Simulation summary

Formula	Symmetry	Theory	Mean atomic volume [A^3/atom]
GaAl₃O₆	R3, no. 146	DFT (r2SCAN)	9